{"formula": "B4 zinc monoxide", "case": "pair made of substitutional silver on the zinc site and substitutional aluminum on the zinc site, charge +1, spin 1/2, about C1 symmetry, nucleus: Zn with 4 O at 1.96 to 1.99 Å, 3.36 Å from the atom with the most spin", "xc": "r2SCAN on HSE06 geometries", "remark": "the isotropic part lacks core polarization", "a_iso(⁶⁷Zn) [MHz]": -7.34, "axial hyperfine parameter b(⁶⁷Zn) (where A∥ = a + 2b) [MHz]": 1.09}